Computed values

compound; symmetry; system; functional; remark; result
H/Si(110) (H-capped everywhere but the reacting site); -; band of the scissor of SiH2 bonded to C and Si (one mode per cell) at the reacting site before the step SiH2CH3* → SiH* + CH4(g) (at two bonded surface atoms (Si-SiH2CH3 and Si-H)), 1.3 nm² per periodic cell; rev-vdW-DF2; not checked against measurements; IR band intensity per simulation cell (electric field along the surface normal) 0.2 km/mol
Mo_i (within the layer) in free-standing monolayer MoSSe (Janus 2H); -; -; r2SCAN+rVV10; "the same atoms are lower as another defect; not checked against measurements"; binding energy of the free neutral atom to the sheet (positive if bound) 1.55 eV
gaseous GaOI; -; name: iodooxogallium; ωB97X-D3(BJ); -; "net Hirshfeld charge on the Ga atom 0.52 e; net Hirshfeld charge on the O atom -0.51 e; net Hirshfeld charge on the I atom -0.02 e"
TiCl4 on Mo(110) precovered with 0.5 ML O in threefold hollow sites, (2×1) cell; -; molecularly adsorbed at 0.89 per nm²; r2SCAN+rVV10; "partly dissociated, with a bond stretched by over 18%; at best metastable, as a reacted form is lower in r2SCAN+rVV10"; "shortest bond from adsorbate Cl to surface Mo 2.60 Å; shortest bond from adsorbate Ti to surface O 2.02 Å; largest Ti-Cl bond length change upon adsorption 0.521 Å"
tetragonal P42/nmc phase of HfO2 with Y (3.12% of cation sites) and Sc (3.12% of cation sites), charge-balanced by vacancies on 1.56% of the O sublattice; -; fully relaxed, single Hf30YScO63 SQS; HSE06; "the same calculation in r2SCAN+rVV10 missed its lab check; the tetragonal cell is distorted, and is tetragonal only on average"; "average clamped static dielectric constant 33.4; smallest principal value of εr^S (static) 19.1; intermediate principal value of the clamped static dielectric tensor 33.6; largest principal low-frequency dielectric constant, clamped (fixed strain) 47.7"
anatase TiO2; I41/amd; pair made of Al at the Ti position and interstitial H, global-minimum configuration found for each charge state; r2SCAN; not checked against measurements; "V_rel (q = 0) -2.0 Å3; slope of the defect formation energy versus biaxial strain in the (001) plane (tensile positive) for charge state 0 -3 meV/%; dE_f/dε for uniaxial stress ∥ [100] (ε > 0 in tension, q = 0, min. over orientations) -8 meV/%; strain sensitivity of the defect formation energy under [100] uniaxial tensile stress, signed maximum over orientations (q = 0) 5 meV/%"
gas-phase reaction Sn(OiPr)4 + NH3 → Sn(NH2)(OiPr)3 + iPrOH; -; -; PBE0-D3(BJ); not checked against measurements; "heat of reaction at 298 K (ΔH, negative if exothermic) 29.1 kJ/mol; entropy change of the reaction at 298 K and 1 bar 72 J/(mol K)"
monoclinic ZrO2; -; Mo at the Zr position, total spin moment of 1 μB in the +1 charge state and 2 μB in the 0 charge state; r2SCAN + one-dimensional multiphonon theory with HSE06 coupling; "from an extrapolated curve; other routes probably dominate; such values missed their lab check badly, and real capture can be far faster"; electron capture cross-section σn at room temperature via direct multiphonon emission, defect charge q = +1 before capture 6.6e-18 cm²
TeEt2 adsorbed on bare Cu(111); -; molecularly adsorbed at 1.14 per nm²; r2SCAN+rVV10; -; "shortest bond from adsorbate Te to surface Cu 2.56 Å; largest Te-C bond length change upon adsorption 0.035 Å"
CaIrSn2; Cmcm; r2SCAN structure, axes a < c < b; PBEsol; -; ⟨vF⟩ 6.25 ×10⁵ m/s
the reactant complex of the gas-phase ligand exchange ScCp3 + AlH3 → ScHCp2 + AlH2Cp; -; singlet; r2SCAN-D4//ωB97X-D3(BJ); not checked against measurements; enthalpy relative to the separated reactants at 298 K -72.1 kJ/mol
amorphous In-Zn oxide (In:Zn = 1:1); -; O atom (bonded to 2 In and 2 Zn at 1.93 to 2.26 Å), defect-free, quenched sample 2; r2SCAN with semicore states; "such values missed their lab check; a learned potential made the glass"; ¹⁷O quadrupole coupling C_Q (eQV_zz/h) 2.50 MHz